Calculated properties

SnPbSeTe (space group C2, #5) by DFT (PBEsol) => energy of mixing from Pb2SeTe and Sn2SeTe in the Pmm2 structure 2.370 meV/atom